First-principles data

Task: estimate the PET-OMat-S (machine-learned potential) result for Pt<sub>Pd</sub> in Pd<sub>2</sub>P (Fm-3m, no. 225) (1 in 16).
Answer: substitution energy 0.15 eV

Q: What does PBEsol give for the (100) surface of Ti<sub>2</sub>Mo<sub>3</sub> (C2/m, no. 12) (19.0 Å film)?
A: The work function is 3.50 eV.

Q: What does HSE06 give for CaIn<sub>6</sub>Sn (P4/mmm, no. 123) (remark: doubtful)?
A: The density of states within about 0.4 eV of the Fermi level is 0.378 states/eV per atom.

Task: estimate the HSE06 result for Ti<sub>2</sub>CoPd (Cmmm, no. 65).
Answer: calculated band gap 0.00 eV